First-principles data

formula; space group; system; theory; remark; result
Zn7Se2Te5; R3m; -; r2SCAN; -; calculated minimum vertical band gap 1.056 eV
MgCdSe2; P-4m2; -; WC+SOC; -; calculated VBM–CBM gap 1.2 eV
Al5As4Sb; I-4m2; -0.5% uniaxial strain along [001]; DD-RSH-CAM; -; calculated minimum vertical band gap 1.910 eV
B2 CoFe; -; +2.4% biaxial strain in the (110) plane; HISS; without LO-TO splitting; ω_max(Γ) 289 cm^-1
Nb3Ge5As; C2; -; PBEsol; -; frequency of the lowest Γ-point optical mode (negative values denote imaginary frequencies) 105.3 cm^-1
WRhO4; Cmmm; -; PBEsol; -; mean atomic volume 11 Å^3/atom
SnZn4Se5; I-4m2; -; HSE06; -; calculated minimum vertical band gap 1.700 eV
MgZr3P; Pm-3m; -; WC; -; calculated VBM–CBM gap 0.0 eV
Hf2Nb2Al3; P6/mmm; -; PBEsol; -; mean atomic volume 18 Å^3/atom
CaTiGa; P4/nmm; on the lattice of CaScGa; r2SCAN; -; room-temperature resistivity 44 micro-ohm cm
LaPt5P; P4/mmm; -; PET-OMat-S (machine-learned potential); -; mean atomic volume 18 Å^3/atom
LaTaN2O; Pmc2_1; -; PET-OMat-S (machine-learned potential); -; "isotropic shear modulus μ (Hill approximation) 81.53 GPa; Young's modulus E in the Hill approximation 208.4 GPa; isotropic Poisson ratio (VRH) 0.278; longitudinal wave velocity of the polycrystalline aggregate 5.455 km s⁻¹; speed of sound (shear waves, polycrystal) 3.024 km s⁻¹; θ_D from elastic constants 420.6 K"
NbAlCo4; F-43m; -; r²SCAN+rVV10; -; heat of formation -0.1 eV per atom
LiKSO4; I-4; -; r2SCAN; doubtful: two programs disagree under PBEsol; frequency of the lowest Γ-point optical mode (negative values denote imaginary frequencies) -28.68 cm^-1
InGa3P3Sb; P3m1; -; optPBE-vdW; -; frequency of the lowest Γ-point optical mode (negative values denote imaginary frequencies) 39.22 cm^-1
Mg2ZnCdTe4; I-4; -; PBEsol; -; "directional harmonic mean hole mass ⟨1/m_h*⟩⁻¹ 0.289 m_0; isotropic shear modulus μ (Hill approximation) 14.36 GPa; Young's modulus E in the Hill approximation 38.52 GPa; elastic stiffness constant C11 52.46 GPa; elastic stiffness constant C12 34.30 GPa"
Ge2MnSe4; R-3m; -; LDA; doubtful: it includes the strain energy of another functional's geometry; heat of formation -0.2 eV per atom
NbTa; Cmmm; on the lattice of NbMo; r²SCAN+D3(BJ); -; "DOS within ~0.2 eV of E_F 1.229 states/eV per atom; Fermi velocity averaged over the Fermi surface 6.004 10⁵ m/s; directionally averaged bare plasma frequency 9.550 eV; ⟨ρλ⟩ (orientational average) 3.955 10⁻¹⁶ Ω m²"
YTiBr6; R3; -; rVV10; -; total magnetic moment per atom 0.1 μ_B/atom
vacancy-ordered double perovskite Rb2SnBr6; Fm-3m; +2.25% biaxial strain in the (001) plane; PBE0@PBE; -; calculated VBM–CBM gap 3.1 eV
BaPdGa3; I4mm; -; LAK; -; mean atomic volume 23 Å^3/atom
Hg2PbGeP4; I-4; -; LAK; -; mean atomic volume 26 Å^3/atom
TiZrSnC; P6_3mc; -; MACE-MPA-0 (machine-learned potential); -; "elastic stiffness constant C44 73.80 GPa; isotropic Poisson ratio (VRH) 0.266; longitudinal wave velocity of the polycrystalline aggregate 6.000 km s⁻¹; speed of sound (shear waves, polycrystal) 3.388 km s⁻¹; θ_D from elastic constants 440.5 K"
LaAlSe2; P2_1/m; -; LDA; -; calculated VBM–CBM gap 0.7 eV